[DFT-r2SCAN] iron palladium (P4/nmm, No. 129): permittivity at 633 nm (ε1) = -6.7, permittivity at 633 nm (ε2) = 21